First-principles data

Q: What does transition-state theory with Eckart tunneling on PBE0-D3(BJ)//ωB97X-D3(BJ) give for the gas-phase abstraction SiHCl3 + H → SiHCl2 + HCl?
A: The log10(k∞/cm³ molecule⁻¹ s⁻¹) at 100 °C is -19.4, the log10(k∞/cm³ molecule⁻¹ s⁻¹) at 200 °C is -17.5, the log10(k∞/cm³ molecule⁻¹ s⁻¹) at 300 °C is -16.3 and the log10(k∞/cm³ molecule⁻¹ s⁻¹) at 400 °C is -15.4.

Q: What does r²SCAN give for substitutional B solute on the Ga site at the (0001) deformation fault (I2) in GaN (P63mc, No. 186) (charge state 0) (remark: not checked against measurements)?
A: The ΔE_seg (site adjacent to the fault plane, nearest position, negative = segregation favored) is -0.008 eV, the segregation energy at the lowest-energy site near the fault (negative = bound) is -0.018 eV and the Δγ per 1% of sites (dilute random solution estimate) is -1.3 mJ/m².